DFT results

Co(0001) (clean surface), Cl atom (in Cl3OW; bonded to W) of reacted WOCl4 (split into Cl3OW (on Co) and Cl (on Co)), surface coverage 1.19 nm⁻² by r²SCAN+rVV10 (remark: other products may be lower) -> bond length Cl-W 2.30 Å, height above the adsorbate-free surface's top heavy atom 3.8 Å
Ru(0001) (clean surface), Cl atom (in Cl4W; bonded to W) of reacted WCl6 (split into Cl4W (on Ru) and 2 × Cl (on Ru)), surface coverage 0.99 nm⁻² by r²SCAN+rVV10 (remark: other products may be lower) -> bond length Cl-W 2.29 Å, height above the adsorbate-free surface's top heavy atom 3.8 Å